{"formula": "Si(111), with one H on each top Si atom, then modified (H replaced by Cl: 7.8 per nm²)", "case": "recoil ejection of Cl from the surface, kick along the outward normal to the Cl atom, which has 1 Cl-Si bond to the surface and is outermost, 1.15 nm² cell at 0 K", "xc": "RPBE on r2SCAN geometries", "remark": "the same calculation in r2SCAN missed its lab check on differences between elements' cohesive energies", "energy cost of removing a neutral chlorine atom with all atomic positions fixed [eV]": 3.68}